First-principles data

- chromium manganese zinc nitride CrMn2ZnN [P4/mmm]: r2SCAN average interband dielectric loss factor ε″ over the 800–2500 nm band 30
- scandium manganese boride ScMn2B4 [Immm]: r2SCAN average interband dielectric loss factor ε″ over the 800–2500 nm band 25
- ThSiS [I4/mmm]: r2SCAN average interband dielectric loss factor ε″ over the 800–2500 nm band 6.8
- Mg-Ti-Ni-Pt compound MgTiNiPt [F-43m]: r2SCAN average interband dielectric loss factor ε″ over the 800–2500 nm band 62
- La4AuAsS2 [P2/m]: r2SCAN+rVV10 average interband dielectric loss factor ε″ over the 800–2500 nm band 23
- YRhAgAu [Pmmm]: r2SCAN average interband dielectric loss factor ε″ over the 800–2500 nm band 29
- V4MoRu [P4/mmm]: r2SCAN average interband dielectric loss factor ε″ over the 800–2500 nm band 49
- scandium titanium gold nitride Sc2TiAuN [P4/mmm]: r2SCAN average interband dielectric loss factor ε″ over the 800–2500 nm band 22